Computed values

SCAN+rVV10 gives ScAg5As (space group P4/mmm, No. 123) a formation energy of 0.01 eV per atom.

DFT (r2SCAN) predicts that La2Rh2PdSn3 (space group Amm2, No. 38) has a formation energy of -0.84 eV per atom.

BLYP predicts that Ca2Ag (space group Pnma) (remark: doubtful: it includes the strain energy of another functional's geometry) has a formation energy of -0.32 eV per atom.

vdW-DF2 predicts that Sc3GaSb4Se4Te8 (space group Pm, No. 6) has a formation energy of -0.60 eV per atom.